monoclinic Bi2MgRuO6 in P21/c by r²SCAN => electron effective mass m* 6.40 m0
tetragonal Li2CdSiS4 in I-4 by r²SCAN => electron effective mass m* 0.40 m0
KInSb in C2/m by r2SCAN+rVV10 => electron effective mass m* 0.17 m0
monoclinic Rb2BaThSe4 in P2/m by r2SCAN+rVV10 => electron effective mass m* 0.77 m0
rhombohedral Tl3TeO3F3 in R3m by r²SCAN => electron effective mass m* 0.83 m0
glaserite-type Tl2MoO4 by r²SCAN => electron effective mass m* 2.10 m0
monoclinic Ag(C8H6ON4S)(PF6) in Cm by r2SCAN+rVV10 => electron effective mass m* 2.80 m0
InGaF4 in C2/c by r²SCAN => electron effective mass m* 0.54 m0
škáchaite (CaCo(CO3)2) by r2SCAN+U => electron effective mass m* 8.40 m0
monoclinic SrHoAgTe3 in P21/m by r2SCAN+rVV10 => electron effective mass m* 0.41 m0
tetragonal InSnMoO6 in P42nm by r2SCAN+U => electron effective mass m* 2.40 m0
triclinic Ge2ClF4 in P1 by r²SCAN => electron effective mass m* 1.10 m0
monoclinic Ag7TaS6 in Cm by r²SCAN => electron effective mass m* 0.31 m0
Co(C10H8N2)(C2O4) in C2 by r2SCAN+rVV10 => electron effective mass m* 6.10 m0
orthorhombic C4H4Li2O6 in C2221 by r2SCAN+rVV10 => electron effective mass m* 2.80 m0
rhombohedral Ba2Mn(BO3)2 in R-3m by r2SCAN+U => electron effective mass m* 0.49 m0
rhombohedral Li2NbI6 in R-3 by r2SCAN+rVV10 => electron effective mass m* 1.50 m0
monoclinic K3BSe3 in C2/c by r2SCAN+rVV10 => electron effective mass m* 1.90 m0
Cr2SiO4 in Fddd by r2SCAN+U => electron effective mass m* 1.90 m0
trigonal FrNO2 in P3121 by r²SCAN => electron effective mass m* 6.40 m0
Ra2Pb3O8 in C2/m by r²SCAN => electron effective mass m* 0.36 m0
triclinic KCeHg2Br8 in P-1 by r2SCAN+rVV10 => electron effective mass m* 0.65 m0
orthorhombic KAgY2F8 in Pmmm by r²SCAN => electron effective mass m* 0.76 m0
trigonal Na2GePoO6 in P-31c by r²SCAN => electron effective mass m* 0.53 m0
TiO2 in I4/mmm by r²SCAN => electron effective mass m* 0.70 m0 [experimental value: TiO2 (anatase, I41/amd): electron mass = 1 m_e (single crystal)]
tetragonal Al2CS in P-4m2 by r²SCAN => electron effective mass m* 0.28 m0
Zn2(BO3)(OH) in P21 by r²SCAN => electron effective mass m* 0.47 m0
CsKC4N6 in C2/c by r²SCAN => electron effective mass m* 0.71 m0
trigonal Cs3NaHg2H8 in P-3m1 by r²SCAN => electron effective mass m* 0.47 m0
orthorhombic GaIrSe3 in Pnma by r²SCAN => electron effective mass m* 1.00 m0
rhombohedral K4Rh3IrS8 in R-3m by r²SCAN => electron effective mass m* 0.51 m0
NaNiPdO4 in Imma by r2SCAN+U => electron effective mass m* 3.00 m0